DFT results

the reaction HfCpCl3* → HfCpCl2* + Cl* on Si-terminated HfSi(210) (axes b < c < a) was studied in rev-vdW-DF2 (remark: this method puts whole depositions too far uphill), where its reaction energy relative to isolated adsorbed species, without coadsorbate interactions equals -0.31 eV. Within rev-vdW-DF2, the reaction (Cp)* → cyclo[CCHCHCHCH]* + H* on Si/Ti-terminated C54-TiSi2(131) (axes a < b < c) (remark: not checked against measurements) is found to have a reaction energy relative to isolated adsorbed species, without coadsorbate interactions of 0.13 eV. the reaction Ni(dmap)* + H* → Ni* + Hdmap* on Al-terminated NiAl(100) (Hdmap: 1-dimethylamino-2-propanol, dmap: 1-dimethylamino-2-propoxide) was studied in optB88-vdW//rev-vdW-DF2 (remark: this method puts whole depositions too far uphill), where its reaction energy relative to isolated adsorbed species, without coadsorbate interactions equals 1.86 eV. Within RPBE//rev-vdW-DF2, the reaction cyclo[C(CH3)(CHC(CH3)(O))OSi]* → SiC(CH3)(CHC(CH3)(O))(O)* on Rh(100) (remark: not checked against measurements) is found to have a reaction energy relative to isolated adsorbed species, without coadsorbate interactions of 1.82 eV. SiH2Cl2* → SiH2Cl* + Cl* on Co/Si-terminated CoSi(100) with 1.3 iPr-amd per nm² (1.56 nm² cell, iPr-amd: N,N'-diisopropylacetamidinate) was studied in rev-vdW-DF2 (remark: not checked against measurements; it may split as it lands), where its reaction energy relative to isolated adsorbed species, without coadsorbate interactions equals -0.38 eV. the reaction Ir(hfac)(CO)2* + O* → Ir(CO)2* + CF3C(O)2CHC(CF3)O* on Ir(100) (hfac: hexafluoroacetylacetonate) was studied in rev-vdW-DF2 (remark: this method puts whole depositions too far uphill), where its reaction energy relative to isolated adsorbed species, without coadsorbate interactions equals -0.12 eV. Within r2SCAN+rVV10, the reaction O-AlMeCl* + O → O-AlCl(CH2)* + OH (hydrogen abstraction by a radical; following O-H* + AlMe2Cl → O-AlMeCl* + CH4; the grafted Al is bonded to one O and two OH of the surface) on hydroxylated α-Al2O3 (0001) with a bridging OH density of 15.3 nm⁻² (cell area 1.37 nm²) (remark: not checked against measurements) is found to have a reaction energy from separated reactants to separated products of -0.36 eV, an energy of the adsorbed products relative to the separated reactants, prior to desorption of -1.07 eV and an energy of desorption of the volatile reaction product of 0.71 eV. COH* dissociating to CO* + H* on Al/Cu-terminated η2-CuAl(001) (b < c < a) was studied in rev-vdW-DF2 (remark: not checked against measurements), where its reaction energy relative to isolated adsorbed species, without coadsorbate interactions equals -0.78 eV. Within optB88-vdW//rev-vdW-DF2, the elementary step SiICH2CHCH2* → CH2CHCH2* + SiI* on CoSi2(110) with mixed Co/Si termination (remark: not checked against measurements; the surface itself rearranges) is found to have a reaction energy relative to isolated adsorbed species, without coadsorbate interactions of 0.26 eV. Within rev-vdW-DF2, loss of a C atom from CCCCC* to the Al/Co-terminated CoAl(110) surface, leaving CCCC* + C* (remark: not checked against measurements) is found to have a reaction energy relative to isolated adsorbed species, without coadsorbate interactions of -0.36 eV. Within optB88-vdW//rev-vdW-DF2, the reaction Rh(CO)* → Rh* + CO* on Si-terminated MnP-type RhSi(011) (axes b < a < c) precovered with 15.2 Si per nm² (supercell area of 1.58 nm²) (remark: this method puts whole depositions too far uphill; the surface itself rearranges) is found to have a reaction energy relative to isolated adsorbed species, without coadsorbate interactions of 0.97 eV. The reaction Si-O + CH3OH → Si-OCH3 + H-O of one molecule with one Si-O bond in amorphous Si2N2O (at one 1.64 Å bond picked as typical, with the attacked Si bonded to 1 O and 3 N, and the leaving O to 2 Si at an angle of 114° to the bond) was studied in PBE0-D3(BJ) on r2SCAN+rVV10 geometries (remark: the same calculation in r2SCAN+rVV10 missed its lab check on reaction energies; a learned potential made the glass; other bonds change too; the attacked bond doesn't fully break), where its Δ_rE relative to the infinitely separated molecule and glass, negative if exoergic equals 2.40 eV. Within PBE0-D3(BJ) on r2SCAN+rVV10 geometries, the reaction S-S + CH3OH → S-OCH3 + H-S of one molecule with one S-S bond in amorphous GeS2 (at one 2.06 Å bond picked as typical, with the attacked S bonded to 1 S and 1 Ge, and the leaving S to 2 S at an angle of 107° to the bond) (remark: the same calculation in r2SCAN+rVV10 missed its lab check on reaction energies; a learned potential made the glass) is found to have a Δ_rE relative to the infinitely separated molecule and glass, negative if exoergic of 0.70 eV. the reaction Zr(C2H5)CpCl2* + H* → ZrCpCl2* + C2H6* on Al-terminated D023-ZrAl3(110) was studied in r2SCAN+rVV10//rev-vdW-DF2 (remark: this method puts whole depositions too far uphill; a bond is so stretched that an adsorbate may be little more than its pieces), where its reaction energy relative to isolated adsorbed species, without coadsorbate interactions equals -0.65 eV. Within rev-vdW-DF2, the bond scission step c-[C(CH3)CH(SiI2)CHCHCH]* → c-[C(CH3)CH(SiI)CHCHCH]* + I* on the Sc/Si termination of ScSi(010) (lattice constants c < a < b) (remark: not checked against measurements; an adsorbate has partly split) is found to have a reaction energy relative to isolated adsorbed species, without coadsorbate interactions of -0.10 eV. Within rev-vdW-DF2//r2SCAN+rVV10, the etch step (*Si)(*SiH)2SiH + F(g) → (*Si)(*SiH)2Si• + HF(g) (F• taking H) on Si(110) with a monolayer of H (one on each outermost Si atom) (cell area 1.25 nm²) (remark: not checked against measurements) is found to have a reaction energy from separated reactants to separated products of -2.74 eV, a ΔE (separated reactants → adsorbed products) of -2.94 eV and an E_des of the gaseous product of 0.21 eV. The reaction SiHCl(g) → SiHCl* (addition to dangling bonds; the Si atom bridges the two sites) at the two atoms of one dimer (bare Si and bare Si) on otherwise H-covered 3C-SiC(001)-2×1 (1.52 nm² cell) was studied in HSE06-D3(BJ)//r2SCAN+rVV10 (remark: not checked against measurements), where its energy of the product at the best site found, relative to the separated reactants equals -3.67 eV. Within rev-vdW-DF2, the reaction AlH(CH3)2* → AlH(CH3)* + CH3* on Al/Sc-terminated Al3Sc(111) precovered with 2.5 Me-amd per nm² (2.03 nm² cell, Me-amd: N,N'-dimethylacetamidinate) (remark: this method puts whole depositions too far uphill) is found to have a reaction energy relative to isolated adsorbed species, without coadsorbate interactions of 0.13 eV. Within RPBE//rev-vdW-DF2, the reaction Al(CH3)2Cl* → Al(CH3)2* + Cl* on Al-terminated Ni2Al3(10-11) (remark: this method puts whole depositions too far uphill) is found to have a reaction energy relative to isolated adsorbed species, without coadsorbate interactions of -0.14 eV. Within PBE0-D3(BJ) on r2SCAN+rVV10 geometries, the reaction Ge-Ge + NH3 → Ge-NH2 + H-Ge of one molecule with one Ge-Ge bond in GeSe glass (one typical bond, r = 2.47 Å, attacked Ge with CN_Se = 2 and CN_Ge = 2, leaving Ge with CN_Se = 2 and CN_Ge = 2, leaving-atom angles to the bond 91°/102°/151°) (remark: the same calculation in r2SCAN+rVV10 missed its lab check on reaction energies; a learned potential made the glass) is found to have a Δ_rE relative to the infinitely separated molecule and glass, negative if exoergic of 1.75 eV. Within HSE06-D3(BJ)//r2SCAN+rVV10, the reaction N-H* + N-Al(NH2)2* → (N)2Al(NH2)* + NH3 (condensation; following N-H* + AlMe3 → N-AlMe2* + CH4 and then N-AlMe2* + NH3 → N-AlMe(NH2)* + CH4 and then N-AlMe(NH2)* + NH3 → N-Al(NH2)2* + CH4; the grafted Al is bonded to one N and one NH2 of the surface) on AlN(10-10), with one NH2 on each top Al and one H on each top N (0.93 nm² cell) (remark: not checked against measurements) is found to have a reaction energy to the separated products, at the best site found of 1.63 eV. The ligand transfer F* + Zn(C2H5)2 → C2H5* + ZnF(C2H5), which hands C2H5 to a top Al atom (originally bonded to 5 F) on five-coordinate site of α-AlF3(01-12) (1.92 nm² supercell) was studied in rev-vdW-DF2//r2SCAN+rVV10 (remark: not checked against measurements; the product has a lower form), where its reaction energy from the separated reactants to the separated products equals 1.63 eV and its energy to desorb the gaseous product equals 1.99 eV. Within rev-vdW-DF2 on r2SCAN+rVV10 geometries, the reaction Si-H + H2S → Si-SH + H2 of one molecule with one Si-H bond in amorphous hydrogenated silicon with 10 at.% hydrogen content (simulated as H12Si108) (min. found across such bonds) (remark: the same calculation in r2SCAN+rVV10 missed its lab check on reaction energies; a learned potential made the glass; some cells of the glass have a lower form) is found to have an E_products − E_reactants (free molecule and empty glass as reactants, byproduct removed to the gas phase) of -0.72 eV. Within HSE06-D3(BJ)//r2SCAN+rVV10, the reaction CH3* + H* → CH4(g) (recombinative desorption) at facing atoms of two dimer rows (Ge-CH3 and Ge-H) on Si(001)-(2×1), bare except at the reaction site (2.36 nm² supercell) (remark: not checked against measurements; a bare dimer is flat rather than buckled in some state; a state with two lone dangling bonds may have a lower, spin-polarized form; its electronic state is in doubt) is found to have a reaction energy, final state = products on the surface before desorption of 1.15 eV. Within ωB97M-V//r2SCAN+rVV10, the etch step *TiCl2 + *O + HF(g) + H2O(g) → *TiCl2-F + *O-H + H2O(g), where F is shared with Ti (HF splitting its H-F bond over TiCl2 and O, with H2O as the proton's relay) on surface-chlorinated rutile-type TiO2(110) with Cl areal densities of 2.6 nm⁻² (terminal) and 2.6 nm⁻² (bridging) (site with one Ti having initial d(Ti–O) = 1.83, 1.84, 1.96, 2.01 Å and d(Ti–Cl) = 2.47, 2.50 Å, cell area 1.15 nm²) (remark: not checked against measurements; includes the strain of a crowded layer; other bonds change too; sensitive to the slab's thickness; the product isn't quite the equation's) is found to have a reaction energy from the separated reactants to the separated products of -0.57 eV, a ΔE_rxn (separated reactants → adsorbed products, before desorption) of -1.38 eV and an energy to desorb the gaseous product of 0.81 eV. Within RPBE//r2SCAN+rVV10, the ligand transfer F* + SOCl2 → Cl* + SOFCl, which hands Cl to a top Mg atom (originally bonded to 5 F) on MgF2(110) (1.58 nm² cell) (remark: not checked against measurements; the product has a lower form) is found to have a reaction energy from the separated reactants to the separated products of 1.30 eV and an energy to desorb the gaseous product of 0.34 eV. Within r2SCAN+rVV10//rev-vdW-DF2, RuF5* + AlCl2* → RuF4* + AlCl2F* on RuAl(110) (Al/Ru termination) (remark: this method puts whole depositions too far uphill; the energy of spin polarization is rev-vdW-DF2's; the slab's lower magnetic state isn't used) is found to have a reaction energy relative to isolated adsorbed species, without coadsorbate interactions of -1.75 eV. The etch step F2(g) → F (on a further Ge) + F (on the site's own Ge), with none of the surface's bonds parted, though Ge-Ge is stretched to 3.0 Å (the first reaction of F2 near the Ge-Ge back bond of (*Ge)2GeF2; once the site has reacted with 1 HF) on dimerized Ge(100)-(2×1) with one terminal Ge-H bond per dimer atom (cell area 1.28 nm²) was studied in HSE06-D3(BJ)//r2SCAN+rVV10 (remark: not checked against measurements; its electronic state is in doubt), where its relative energy of the product (separated reactants = 0) equals -3.79 eV. The reaction O-GaEt2* + O → O-GaEt(CH2CH2)* + OH (hydrogen abstraction by a radical; following O-H* + GaEt3 → O-GaEt2* + C2H6; the grafted Ga is bonded to one O and one OH of the surface) on hydroxylated β-Ga2O3 substrate, (010) face, OH site density 5.8 nm^-2 (terminal) and 5.8 nm^-2 (bridging) (1.37 nm² supercell) was studied in HSE06-D3(BJ)//r2SCAN+rVV10 (remark: not checked against measurements), where its reaction energy from separated reactants to separated products equals -0.44 eV. Within RPBE//r2SCAN+rVV10, the etch step *GaCl + *N + HF(g) + H2O(g) → *GaCl-F + *N-H + H2O(g), where F is shared with Ga and Ga (HF splitting its H-F bond over GaCl and N, with H2O as the proton's relay) on GaN(0001) with 0.75 ML Cl (relative to top-layer Ga) (initial d(N–Ga) = 1.93, 1.94, 1.95, 1.98 Å at one N site, 1.05 nm² supercell) (remark: not checked against measurements; other bonds change too; the polar slab has an unscreened field; the product isn't quite the equation's) is found to have a reaction energy from the separated reactants to the separated products of 1.41 eV, a ΔE_rxn (separated reactants → adsorbed products, before desorption) of 1.24 eV and an energy to desorb the gaseous product of 0.16 eV. Within HSE06-D3(BJ)//r2SCAN+rVV10, the etch step *OH + *OH → *O + H2O(g) (H2O forming from OH and a neighbouring OH; once the site has reacted with 2 HCl) on clean monoclinic ZrO2(001) surface (cell area 1.07 nm²) (remark: not checked against measurements; the initial surface may have a lower form; the surface is metastable, as it has a lower form) is found to have a reaction energy for infinitely separated products of 1.77 eV. Within rev-vdW-DF2//r2SCAN+rVV10, the ligand transfer Cl* + HI → I* + HCl, which hands I to a top Hf atom (originally bonded to 4 O and 3 Cl) on chlorinated m-HfO2(-111), Cl areal density 9.2 × 10¹⁴ cm⁻² (1.31 nm² supercell) (remark: not checked against measurements; a far lower form of the product probably exists; includes the strain of a crowded layer) is found to have a ΔE_rxn (separated reactants → adsorbed products, before desorption) of 0.93 eV.